[DFT-HSE06] CsTlSe [F-43m, cubic]: magnetic moment = 0.00 μB/atom
[r2SCAN+rVV10] alpha-CaCr2O4: calculated band gap = 2.78 eV